First-principles data

| compound | symmetry | theory | antiferromagnetic-to-paramagnetic transition temperature [K] | magnetic ordering temperature in the mean-field approximation [K] | Weiss constant θ [K] | spin-wave bandwidth [meV] | maximum magnon propagation speed [km/s] | slowest magnon speed [km/s] |
|---|---|---|---|---|---|---|---|---|
| monoclinic Sn2VCl6 | P2_1/c, #14 | r2SCAN+U+rVV10 | 1.1 | 1.5 | -0.91 | 0.35 | 0.17 | 0.08 |